Calculated properties

formula  symmetry  case  method  remark  result
orthorhombic OsCl4 (osmium(IV) chloride)  Cmmm, #65  -  HSE06  -  magnetization M 0.00 μB per atom
rhombohedral Ru2Co3Si10 (ruthenium cobalt silicide)  R-3m, #166  -  LDA  -  density of states within about 0.4 eV of the Fermi energy 0.355 states/eV per atom
rhombohedral CS14  R-3m, #166  (0001) plane strained biaxially by -1.5%  rVV10  -  electron effective mass 0.50 m_0
AgNCO  P21/m  at 1.5 GPa  rev-vdW-DF2  doubtful  harmonic mean of the directional hole effective masses 1.446 m_0